Simulation summary

Crystal & Symmetry & Case & Functional & Remark & Result \\
\hline
Ru & P6₃/mmc & - & DFT-r2SCAN & - & frozen-ion bulk modulus K (uniform strain) 339 GPa \\
Pd & Fm3̄m & - & DFT-r2SCAN & run without spin, though r2SCAN would give the crystal moments & frozen-ion bulk modulus K (uniform strain) 184 GPa \\
Ir & Fm3̄m & - & DFT-r2SCAN & - & frozen-ion bulk modulus K (uniform strain) 378 GPa \\
Rh & Fm3̄m & - & DFT-r2SCAN & - & frozen-ion bulk modulus K (uniform strain) 282 GPa \\
amorphous Ru₄₆W₂₈N₂₆ & - & spin-restricted & DFT-r2SCAN & not checked against measurements; a learned potential made the glass; rough, from one cell & bulk modulus 260 GPa \\
amorphous W4N & - & without spin & DFT-r2SCAN & not checked against measurements; a learned potential made the glass; rough, from one cell & bulk modulus 300 GPa \\
OsAl & Pm3̄m & - & DFT-r2SCAN & - & frozen-ion bulk modulus K (uniform strain) 260 GPa \\
amorphous Cu50Zr50 & - & without spin & DFT-r2SCAN & not checked against measurements; a learned potential made the glass; rough, from one cell & bulk modulus 120 GPa \\
MoP & P6̄m2 & - & DFT-r2SCAN & - & frozen-ion bulk modulus K (uniform strain) 233 GPa \\